First-principles data

anatase TiO2 with 1 Pb for Ti and 1 O vacancy in 16 formula units, lowest arrangement found, stress-free, space group Pm, the ideal anatase cell's axes a ≤ b by r2SCAN+rVV10 (remark: this method missed its lab check; the cell is polar, so this may be a frozen ferroelectric's response) → soft-mode share of the ionic permittivity along c 0.28